{"compound": "AlGe3C3N", "space_group": "Pm", "method": "PET-OMat-S (machine-learned potential)", "K0 [GPa]": 165}
{"compound": "orthorhombic ZrPtPd2", "space_group": "Cmcm", "method": "PBEsol", "K0 [GPa]": 212}
{"compound": "rhombohedral Sc2CS", "space_group": "R3m", "method": "SevenNet-0 (machine-learned potential)", "K0 [GPa]": 112}
{"compound": "Ta3Cu2Al3", "space_group": "P3m1", "method": "PET-OMat-S (machine-learned potential)", "K0 [GPa]": 120}
{"compound": "monoclinic In4SSe", "space_group": "C2/m", "method": "rVV10", "K0 [GPa]": 26}
{"compound": "tetragonal Al4PAs2Sb", "space_group": "P-4m2", "method": "PBEsol", "K0 [GPa]": 70}
{"compound": "orthorhombic gallium nitride", "space_group": "Cmc21", "method": "PBEsol", "K0 [GPa]": 188, "measured": "GaN (wurtzite, P63mc): bulk modulus 187 GPa (high-pressure X-ray diffraction)"}
{"compound": "orthorhombic Cs4Au2SbAs", "space_group": "Amm2", "method": "PET-OMat-S (machine-learned potential)", "K0 [GPa]": 14}
{"compound": "tetragonal CaCdF4", "space_group": "I41/amd", "method": "PBEsol", "K0 [GPa]": 97}
{"compound": "tetragonal Ti8Pd", "space_group": "I4/mmm", "method": "EAM (force field)", "remark": "doubtful: it relaxed to a cell whose proportions differ from the given one's by over 8%", "K0 [GPa]": 122}
{"compound": "orthorhombic ScIr2AuB2", "space_group": "Cmmm", "method": "PET-OMat-S (machine-learned potential)", "K0 [GPa]": 206}
{"compound": "TiCuAl4", "space_group": "Amm2", "method": "PBEsol", "K0 [GPa]": 113}